Bi2Ga4O9 (Pbam) by r2SCAN => modulus of rigidity 57 GPa, elastic modulus 145 GPa